Calculated properties

compound & space group & case & theory & remark & result \\
\hline
tetragonal Sc$_{2}$ZnSiO$_{6}$ & I4/m, No. 87 & at p = 8 GPa & DFT (LDA) & doubtful & hole effective mass (harmonic mean over directions) 1.232 m0 \\
CaPbHfTiO6 & Pm & - & LAK & doubtful: the cells may differ in a second way, such as a distortion that only some of them made, so their differences needn't come from the stated change & hole effective mass (harmonic mean over directions) 2.009 m0 \\
hexagonal WO$_{2}$ & P6$_{3}$/mmc, No. 194 & - & optB88-vdW & - & hole effective mass (harmonic mean over directions) 0.459 m0 \\
WMo3S8 & P-6m2 & -1.5% uniaxial strain along [11-20] & GFN1-xTB (tight binding) & doubtful: it relaxed to a cell whose proportions differ from the given one's by over 8% & hole effective mass (harmonic mean over directions) 0.881 m0; E$_{strained}$ − E$_{unstrained}$ 1.960 meV atom⁻¹; σ (uniaxial, tension positive) -2.420 GPa \\